Compound	Space group	Case	Functional	Surface energy [J/m²]
ScTi₂N₃	Immm	(010) face, 8.6 Å thick film	DFT-r2SCAN	1.39